First-principles data

r2SCAN ΔSCF on r2SCAN+rVV10 geometries predicts that a surface Hf atom (bonded to 6 O, and to O of the adsorbate; 1.5 Å below the adsorbate-free surface's top heavy atom) beside the adsorbed product of the step O-MoCl4* + H2O → O-MoCl3(OH)* + HCl (earlier: MoCl5 binds at O-H and loses Cl as HCl) on hydroxylated m-HfO<sub>2</sub>(-111) slab with 2.3 singly coordinated and 2.3 bridge-bonded OH groups per nm² of surface (adsorbed at a surface density of 0.76 × 10¹⁴ per cm²) (remark: its lab check passed, but had no case like this; the product may have lower forms; less sure for a transition metal in a compound) has a hafnium 4f7/2 core-electron binding energy shift (ΔCEBE) from the same level in the substrate of 0.30 eV, an initial-state contribution to the Hf 4f7/2 core-level shift relative to the substrate peak of 0.18 eV and a final-state (screening) contribution to the Hf 4f7/2 binding energy shift from the substrate line of 0.12 eV.

LAK on r2SCAN geometries predicts that an O atom (bonded to 3 In and 1 Zn; 2.87 Å from the defect) at an O vacancy holding one H (charge +1; as H on metal; the missing O was bonded to 4 In; nearest metals In at 2.1 Å, In at 2.2 Å, In at 2.3 Å, In at 2.8 Å and In at 3.8 Å) in amorphous In-Ga-Zn oxide (In:Ga:Zn = 4:1:1) (remark: such values missed their lab check; a learned potential made the glass) has a ¹⁷O quadrupole coupling constant (C_Q) of 2.73 MHz.

r2SCAN meta-GGA gives an O atom (bonded to 3 Ga; 2.75 Å from the defect) at an O vacancy with one H 3.0 Å away (charge -1; as H on metal; the missing O was bonded to 3 Ga; the metals nearest to the vacant site are Ga at 1.5 Å, Ga at 1.8 Å, Ga at 2.3 Å, Ga at 3.2 Å and Ga at 3.5 Å) in Ga<sub>2</sub>O<sub>3</sub> (amorphous) (remark: such values missed their lab check; a learned potential made the glass; metals trap two of the electrons) a ¹⁷O quadrupole coupling constant (C_Q) of 6.15 MHz and a quadrupole asymmetry parameter η of 0.57.

DFT (PBEsol) predicts that Re at the coincidence interface of Ru(0001) with O-terminated α-quartz SiO2(0001) (one solute atom per 0.82 nm², matched at 13:4 surface cells, rotated by 13.9°, SiO2 strained by -0.9% and -0.9%) (remark: not checked against measurements; an idealized interface, with no sites tried inside the SiO2) has an E<sub>seg</sub> at the most favorable segregation site, relative to a substitutional site in bulk Ru (negative if bound) of -0.31 eV.

HSE06 hybrid DFT predicts that an O vacancy with added N near the interface of amorphous Al2O3 on amorphous InGaZnO4 (5.1 Å into the amorphous Al2O3 from interface 2) (remark: one site in one model; the defect moves or rebonds away from this site) has a spin-only total magnetic moment of the supercell, charge state +5 of 0.00 μB, a d(N–O), shortest bond of the N atom, q = +5 of 1.169 angstrom and a Q(N) from IAO analysis, charge state +5 of 0.35 e.

r2SCAN meta-GGA predicts that a Zn atom (with a share of the trapped electrons; neighbours O at 1.99, 2.00 and 2.02 Å; nearest metal Zn at 2.48 Å; 1.78 Å from the defect) at an O vacancy (charge 0; the missing O was bonded to 4 Zn; nearest metals Zn at 1.6 Å, Zn at 1.7 Å, Zn at 1.8 Å, Zn at 2.4 Å and Zn at 3.4 Å) in amorphous ternary oxide containing indium and zinc in a mole ratio of 1 to 2 (remark: such values missed their lab check; a learned potential made the glass; the sign means little, as η is near 1) has a ⁶⁷Zn quadrupole coupling constant (C_Q) of -6.2 MHz and a quadrupole asymmetry parameter η of 0.77.

harmonic transition-state theory on optB88-vdW//rev-vdW-DF2 gives the dissociation of adsorbed H<sub>2</sub>O into adsorbed OH and H on CH<sub>2</sub>CHCH<sub>2</sub>-precovered Ir(211) (1.8 CH<sub>2</sub>CHCH<sub>2</sub> per nm²) (1.09 nm² surface supercell) (remark: the same calculation in rev-vdW-DF2 missed its lab check on clean surfaces' barriers; any barrier to entering the layer is left out) a log10 of the reactive sticking coefficient at 300 °C, neglecting site blocking by the layer of -1.3.

HSE06 on r2SCAN+rVV10 geometries gives polar orthorhombic HfO<sub>2</sub> (space group 29) with cation-site Y at 6.25% and compensating O vacancies on 1.56% of the O sublattice ((111) film, 0% biaxial strain, one Hf<sub>30</sub>Y<sub>2</sub>O<sub>63</sub> SQS, lowest-barrier unconstrained switching path found, 32 f.u.) (remark: not checked against measurements) a ferroelectric switching barrier of 41.2 meV per formula unit.

rev-vdW-DF2//r2SCAN+rVV10 gives the reaction 1/2 O2(g) → O(surface) on initially bare Si0.5Ge0.5(100), with buckled dimers (p(2×2)), after adsorbing 9.8 O per nm² (1.23 nm² cell) (remark: r2SCAN+rVV10 missed its lab check on metals; a rebuilt layer, which a real surface needn't reach; one random arrangement of the alloy) an average reaction energy from zero to this coverage of -4.01 eV and a mean energy of reaction for raising the coverage from 6.5 per nm² to this value of -4.01 eV.

r2SCAN meta-GGA predicts that CuAl2 (I4/mcm) (C16 structure) has a Bader net atomic charge on Al with 4 Cu and 7 Al nearest neighbours of 1.03 e and a Bader charge of Cu on the site with 2 Cu and 8 Al neighbors of -2.07 e.

optB88-vdW//rev-vdW-DF2 gives the reaction SiI3OCH(CH3)2* → SiI2OCH(CH3)2* + I* on Si/Ti-terminated Ti5Si3(0001) (remark: the same calculation in rev-vdW-DF2 missed its lab check; the program warned about an electronic state; an adsorbate has partly split; it probably has a faster way to split) an activation energy from the adsorbed reactant of 0.08 eV.

HSE06 hybrid DFT predicts that Co on Si's site in Si2N2O (Cmc21) (charge -1, spin 2, about C1 symmetry, nucleus: Si with 1 O at 1.63 Å and 3 N at 1.68 to 1.74 Å, 3.06 Å from the atom with the most spin) has a net spin within the atom's Voronoi cell of 0.013 electrons, a N<sub>s</sub>↑ − N<sub>s</sub>↓ in the atom's PAW sphere of 0.001 electrons, a PAW-sphere p spin population of the atom of 0.004 electrons and a d-orbital spin population in the atom's PAW sphere of 0.005 electrons.

ωB97M-V//ωB97X-D3(BJ) predicts that the protonolysis reaction AlH(CH<sub>3</sub>O)(CH<sub>3</sub>)(g) + CH<sub>3</sub>OH(g) → AlH(CH<sub>3</sub>O)<sub>2</sub>(g) + CH<sub>4</sub>(g) has a Δ<sub>r</sub>H(298 K) of -135.4 kJ mol⁻¹, a Gibbs free energy of the products relative to the reactants at 100 °C and 1 bar of -125.4 kJ mol⁻¹, a Gibbs free energy of the products relative to the reactants at 200 °C and 1 bar of -122.3 kJ mol⁻¹, a Gibbs free energy of the products relative to the reactants at 300 °C and 1 bar of -119.0 kJ mol⁻¹ and a Gibbs free energy of the products relative to the reactants at 400 °C and 1 bar of -115.5 kJ mol⁻¹.

transition-state theory on RPBE with r2SCAN+rVV10's prefactor predicts that Cr/Cu(110) (single adatom) (remark: the same calculation in r2SCAN+rVV10 missed its lab check on barriers) has a Γ<sub>hop</sub> per path in the easiest direction at 25 °C of 3.7e+09 s⁻¹, a Γ<sub>hop</sub> per path in the easiest direction at 100 °C of 1.3e+10 s⁻¹ and a Γ<sub>hop</sub> per path in the easiest direction at 250 °C of 5.6e+10 s⁻¹.

r2SCAN+rVV10 predicts that Sc-substituted Zn<sub>0.67</sub>Mg<sub>0.33</sub>O in the zinc blende structure, 12.5% of cation sites, charge-balanced by empty cation sites (6.25% of cation sites) (fully relaxed Zn<sub>23</sub>Mg<sub>16</sub>Sc<sub>6</sub>O<sub>48</sub> supercell, one special quasi-random structure) has a unit-cell volume per cation site of 23.74 Å³.

DD-PBE0 on HSE06 geometries predicts that a complex of substitutional Al and substitutional B (AlC–BC) in diamond (carbon) (charge +1, spin 1/2, about Cs symmetry, nucleus: B with 3 C at 1.53 Å and 1 Al at 1.92 Å, part of the defect, 3.13 Å from the atom with the most spin) (remark: probably depends on the cell's size) has an isotropic component of the boron-11 hyperfine interaction of -3.74 MHz, a ¹¹B anisotropic hyperfine constant b (A∥ = a + 2b) of 0.85 MHz, a nuclear quadrupole coupling constant of ¹¹B of 4.32 MHz and a net spin within the atom's Voronoi cell of 0.004 electrons.